Simulation summary

[rev-vdW-DF2] Mo(CH2CHCHCH2) adsorbed on Mo(110) already carrying 8.0 O adatoms per square nanometre, 1.12 nm² of surface per periodic cell: net Bader charge on the adsorbate = 0.44 e, work function change on adsorption = -0.69 eV, highest harmonic wavenumber of the adsorbate = 3127 cm-1
[r2SCAN+rVV10] tetragonal P4mm BaTiO3(001) ferroelectric capacitor with Pt(001) electrodes under short-circuit boundary conditions, 17 cation planes thick, ending in TiO2, fcc Pt strained to fit the film, abrupt single-domain model, with Nb in place of all the outermost cations at its top interface, polarized toward the top interface, reached by spontaneous reversal from the opposite polarity, at the interface that the polarization points toward (remark: not checked against measurements): distance from the film's outermost cations to the electrode's first plane = 2.49 Å, buckling of the electrode's first plane = 0.16 Å, Bader charge of the nearer half of the electrode = -2.64 e/nm², mean Bader charge of the film's outermost O = -1.23 e, greatest height of the film's O beyond its outermost cations = -0.37 Å
[harmonic transition-state theory on optB88-vdW//rev-vdW-DF2] RuF5* dissociation to RuF4* + F* on Al/Ru(0001) with 13.8 Al atoms/nm², 1.02 nm² of surface per periodic cell (remark: the same calculation in rev-vdW-DF2 missed its lab check on clean surfaces' barriers; an adsorbed state may be short-lived; it may split as it lands; may be too fast, as any rise to the separated fragments isn't counted; further bonds break past the saddle): log10 of the forward rate constant in s⁻¹ (200 °C) = 12.8, log10 of the forward rate constant in s⁻¹ (300 °C) = 12.9, log10 of the forward rate constant in s⁻¹ (400 °C) = 13.0
[PBEsol on HSE06 geometries] corundum (Al2O3), Ge–C defect pair (Ge_Al–C_Al), charge +1, spin 1/2, about C3 symmetry, nucleus: Al with 6 O at 1.79 to 2.16 Å, 3.14 Å from the atom with the most spin, mean of 3 alike (remark: the isotropic part lacks core polarization): isotropic ²⁷Al hyperfine coupling a = 21.6 MHz, axial ²⁷Al hyperfine coupling b (A∥ = a + 2b) = 1.60 MHz
[PBEsol ΔSCF on r2SCAN+rVV10 geometries] OCH3-terminated α-cristobalite SiO2(101) (4.9 OCH3/nm²), Ga atom (in C2H6Ga; bonded to 2 C, and to O of the surface) of reacted GaMe3 (split into C2H6Ga (on O) and C2H6 (with CH3 from the slab, with no bond to the surface)), θ = 0.61 nm⁻² (remark: its lab check passed, but had no case like this; its calibration, in a metal, may not carry over; other products may be lower): core-level Ga 2p3/2 binding energy (from the vacuum level of the adsorbate-free surface, calibrated to one measured line) = 1121.77 eV
[r2SCAN] monoclinic Ga2O3, vacancy–Mg defect pair (v_Ga–Mg_Ga), on a 4-coordinated Ga (⟨Ga–O⟩ = 1.84 Å) and a 6-coordinated Ga (⟨Ga–O⟩ = 2.00 Å), M = 1 μB (q = +1) and 2 μB (q = 0), metastable structure at q = +1, 0 (remark: the same atoms are lower as another defect; may be a broken-symmetry spin state; one charge is never the lowest (negative U); the pair isn't bound at some charges; the carrier changes its orbital on the way; from an extrapolated curve; such barriers missed their lab check, and real ones can be far lower): Marcus capture barrier (electron capture at charge +1) = 1.15 eV
[LC-ωPBE-D3(BJ)/SMD//B3LYP-D4 with no outer waters] the aqueous equilibrium [Hg(C2H3O2)(H2O)3]⁺ + C2H3O2⁻ ⇌ [Hg(C2H3O2)2(H2O)2] + H2O, ligand, in any protonation state: acetate (remark: the same calculation in ωB97M-V/SMD missed its lab check; the method's mean absolute error on like measurements is 10.4 log units): log10 of the binding constant at 25 °C = 11.0
[PBEsol] B diffusion along the Cu(111)/N-terminated TiN(111) coincidence interface, near-coincidence 4:3 cell, rotated through 30°, TiN layer under -2.4% and -2.4% in-plane strain (remark: the same calculation in r2SCAN missed its lab check; an idealized interface): energy of the substitutional B above the most stable state of B there = 0.17 eV, energy of the interstitial B above the most stable state of B there = 0.00 eV
[HSE06 on r2SCAN+rVV10 geometries] antiparallel ZnBr2/SnS2 heterobilayer (CdI2-type ZnBr2 on top) in AbC AcB stacking, site order bottom to top, uppercase = anion, coherently strained layers (remark: not checked against measurements): theoretical band gap = 2.5 eV
[G0W0@ωB97X-D3(BJ)//ωB97X-D3(BJ)] gaseous SiH(OEt)2, name: diethoxohydridosilicon (remark: not checked against measurements): binding energy of occupied level 7 (counted from the highest, with levels of like energy grouped) = 12.1 eV, binding energy of occupied level 8 (counted from the highest, with levels of like energy grouped) = 13.0 eV, binding energy of occupied level 9 (counted from the highest, with levels of like energy grouped) = 13.4 eV, binding energy of occupied level 10 (counted from the highest, with levels of like energy grouped) = 13.7 eV, binding energy of occupied level 11 (counted from the highest, with levels of like energy grouped) = 14.3 eV, binding energy of occupied level 12 (counted from the highest, with levels of like energy grouped) = 14.4 eV
[HSE06 ΔSCF] La-doped HfO2/SiO2 on Si(001), O atom (bonded to 2 Si at 1.64 Å with an angle of 142°; 2.1 Å from the defect's centre; at the Si/SiO2 interface at the channel's lower face) at a Si dangling bond (backed by two Si and one O) with added Cl (charge 0; 0.4 Å into the amorphous SiO2 from the Si/SiO2 interface at the channel's lower face) in a stack (remark: atoms' shifts narrowly missed their lab check; one small model of the interface): core-level O 1s binding-energy shift (relative to the mean line inside the amorphous SiO2 on the channel's upper face without the defect) = -1.18 eV
[r2SCAN] amorphous Ga-Zn oxide (Ga:Zn = 1:1), Ga atom (bonded to 4 O; 2.68 Å from the defect) at an O vacancy holding one H (charge +1; as H on metal; the missing O was bonded to 2 Ga and 1 Zn; nearest metals Ga at 1.8 Å, Ga at 2.7 Å, Zn at 3.0 Å, Zn at 3.5 Å and Ga at 3.6 Å) (remark: such values missed their lab check; a learned potential made the glass): quadrupole coupling C_Q of ⁷¹Ga = 33.2 MHz, field-gradient asymmetry η = 0.68
[PBEsol on r2SCAN geometries] Nb on Hf's site in amorphous Hf41Si11N48, mean over sites (remark: not checked against measurements; a learned potential made the glass): substitution energy (against bulk Nb and bulk Hf) = 1.33 eV
[r2SCAN on r2SCAN+rVV10 geometries] hydroxylated m-HfO2(-111) slab with 2.3 singly coordinated and 2.3 bridge-bonded OH groups per nm² of surface, surface O atom (bonded to 3 Hf, and to Ti of the adsorbate; 1.3 Å below the adsorbate-free surface's top heavy atom) beside the adsorbed product of the step O-Ti(OiPr)3* + H2O → O-Ti(OH)(OiPr)2* + iPrOH (earlier: Ti(OiPr)4 binds at O-H and loses OiPr as iPrOH), θ = 0.76 nm⁻² (remark: the product may have lower forms): Bader charge of O (ground state) = -1.33 e, Bader charge of O (with the core hole, counting its charge) = -0.82 e
[r2SCAN+rVV10] Ge(111), with one H on each top Ge atom, etch step H(g) → H (on the site's neighbour Ge), with the surface's Ge-Ge parted (the first reaction of H• near the Ge-Ge back bond of (*Ge)3GeH), 1.25 nm² cell (remark: its k-points omit Γ, so the gap may be too wide): theoretical gap of the thin slab with its surface states (before the step) = 1.49 eV, theoretical gap of the thin slab with its surface states (with the products adsorbed) = 0.48 eV
[r2SCAN] amorphous In2O3, In atom (bonded to 5 O; 2.56 Å from the defect) at interstitial H (charge -1; as a hydroxyl; nearest metals In at 2.6 Å, In at 2.7 Å, In at 2.7 Å, In at 2.9 Å and In at 3.5 Å) (remark: such values missed their lab check, which had only other elements; a learned potential made the glass; it may ionize in a larger cell; metals trap two of the electrons, and in HSE06 such forms are almost never as stable as charge +1; includes a lasting rearrangement of the glass): quadrupole coupling C_Q of ¹¹⁵In = 363 MHz, field-gradient asymmetry η = 0.55
[r2SCAN+rVV10] clean Au(100) surface after uptake of 11.9 F atoms/nm², removal of one surface atom as AuF2(g), simulation cell with a 1.34 nm² cross-section parallel to the surface (remark: not checked against measurements; a rebuilt layer, which a real surface needn't reach; an upper bound): removal energy (at the easiest site found, with any ligands taken from the surface) = 2.93 eV
[HSE06] hafnon (HfSiO4), Ni-on-Hf substitution, charge 0, spin 1, about C1 symmetry, nucleus: Hf with 8 O at 2.08 to 2.29 Å, 3.28 Å from the atom with the most spin (remark: hardly checked against measurements for such a metal; the isotropic part lacks core polarization): principal ¹⁷⁷Hf hyperfine value (smallest in size) = -1.34 MHz, principal ¹⁷⁷Hf hyperfine value (middle in size) = -1.52 MHz, principal ¹⁷⁷Hf hyperfine value (largest in size) = -1.63 MHz
[r2SCAN] SiGe (F-43m) with Zn on 1.56% of the Si sites (3.7×10²⁰ cm⁻³), ordered alloy, periodic array of neutral dopants, at the undoped r2SCAN lattice (remark: not checked against measurements): mean linear lattice strain if the cell were freed = 0.020 %, linear lattice strain per dopant density = 0.55 Å³, theoretical change in the band gap from the dopants' lattice strain alone = 0.001 eV
[rev-vdW-DF2] CH2 adsorbed on Si-terminated IrSi(011) (axes b < a < c) precovered with 8.9 CH3 per nm², 1.57 nm² of surface per periodic cell (remark: this method missed its lab check on clean surfaces; the layer has a lower arrangement that the search missed): formation energy (against CH4(g) and H2(g)) = 1.06 eV, change in adsorption energy from the clean surface (positive if weaker) = 0.35 eV
[RPBE//rev-vdW-DF2] the reaction SiI3OCH3* → SiI2OCH3* + I* on Si-terminated HfSi(210) (axes b < c < a) (remark: it probably has a faster way to split): energy of the transition state relative to the gas-phase reactant = -1.15 eV
[binary-encounter-Bethe (BEB) theory on G0W0 levels//ωB97X-D3(BJ)] gaseous ZnEt(NH2), name: amido(ethyl)zinc (remark: not checked against measurements): total electron-impact ionization cross section at 70 eV = 11.9 Å², total electron-impact ionization cross section at 100 eV = 11.8 Å², total electron-impact ionization cross section at 200 eV = 9.90 Å², total electron-impact ionization cross section at 500 eV = 6.25 Å², total electron-impact ionization cross section at 1000 eV = 3.95 Å²
[r2SCAN+rVV10] a free-standing (100) film of 6 cation layers cut from polar orthorhombic (Pca21) Hf0.5Zr0.5O2, polar axis c, Hf and Zr in alternate planes, 1×2 cell, bare, doped with 1 Zn for Hf and 1 O vacancy per 51 Å² cell, dopants in the outermost cation layer at the face with the lower vacuum level before doping (remark: not checked against measurements; the k-mesh can miss a band edge): ionisation energy (face with the higher vacuum level before doping) = 7.59 eV, ionisation energy (face with the lower vacuum level before doping) = 7.40 eV, electron affinity (face with the higher vacuum level before doping) = 3.50 eV, electron affinity (face with the lower vacuum level before doping) = 3.31 eV, theoretical band gap (counting any surface states) = 4.1 eV
[transition-state theory on r2SCAN+rVV10] unpassivated clean GaN(10-10) surface, reaction GeH4(g) → GeH3* + H* (dissociative adsorption; GeH3 goes to the N atom and H to the Ga atom) at two top atoms that face each other across a trough (bare Ga and bare N), cell cross-section 1.32 nm² parallel to the surface (remark: this method missed its lab check on barriers): log10 of the rate of crossing the barrier in s⁻¹ (from the gas at 1 Torr, per free site, 700 °C) = 3.3, log10 of the rate of crossing the barrier in s⁻¹ (from the gas at 1 Torr, per free site, 900 °C) = 3.2, log10 of the rate of crossing the barrier in s⁻¹ (from the gas at 1 Torr, per free site, 1100 °C) = 3.2, log10 of the rate constant of crossing the barrier in s⁻¹ (from the adsorbed state, 700 °C) = 10.4, log10 of the rate constant of crossing the barrier in s⁻¹ (from the adsorbed state, 900 °C) = 10.6, log10 of the rate constant of crossing the barrier in s⁻¹ (from the adsorbed state, 1100 °C) = 10.8